tetragonal Ge2SeTe (P4/mmm, No. 123), +1% uniaxial strain along [110], other dimensions held by rev-vdW-DF2 → calculated E_gap 0.0 eV
cubic MgO4Ti2, -2.4% biaxial strain in the (111) plane by SOGGA → calculated E_gap 0.0 eV
cubic Cd6O8Ti (Fm-3m, No. 225), at 6 GPa by WC → calculated E_gap 0.3 eV
Fe9Ge (C2/m), +2.4% uniaxial strain along [001], other dimensions held by DFT-r2SCAN → calculated E_gap 0.0 eV
rhombohedral Mg2O6SbY (R3, No. 146), +2.4% shear strain between [0001] and [1-100] by DFT-PBEsol → calculated E_gap 3.3 eV
cubic MoNb4Ti (F-43m, No. 216) by AM05 → calculated E_gap 0.0 eV
trigonal BaIrO6Si (P312, No. 149), +4.5% shear strain between [0001] and [11-20] by DFT-HSE06 (remark: doubtful) → calculated E_gap 0.9 eV
tetragonal O2P2Te (I4/mmm, No. 139) by SCAN+rVV10 → calculated E_gap 0.0 eV
Hf3PtS2Se6 (P2/m), +0.5% uniaxial strain along [010] by rev-vdW-DF2 → calculated E_gap 0.2 eV
orthorhombic AlN3ScY (Imm2, No. 44) by DFT (LDA) → calculated E_gap 0.5 eV
trigonal Al3InP4 (P3m1, No. 156) by r²SCAN+rVV10 → calculated E_gap 1.7 eV
Ga3Se4Te2Tl3, freestanding sheet by PBE0@PBE → calculated E_gap 1.8 eV
tetragonal Cu4Si (I4/m, No. 87), +0.5% uniaxial strain along [110] by HSE12 → calculated E_gap 0.0 eV
cubic In3Np (Pm-3m, No. 221) by TASK → calculated E_gap 0.0 eV
monoclinic AsLa3S3 (P2_1/m, No. 11), +1.6% uniaxial strain along [001] by TASK → calculated E_gap 1.2 eV
tetragonal Cu3Ni4 (I4/mmm, No. 139), -1.5% biaxial strain in the (001) plane by DFT-PBEsol → calculated E_gap 0.0 eV